Crystal  Symmetry  Case  Method  Computed band gap Eg [eV]
InMg₃Pd₂ (110)  P4/mmm  8.7 Å slab  r2SCAN  0.00
Ge₄Ta₂TiZr₃  Amm2  -  AM05  0.00
Se₈SnTaZr₂  Pm  -  HSE06+D3(BJ)  0.00
VGa2Al8  P-1  (001) surface, 13.9 Å film  MS-B86bl  0.00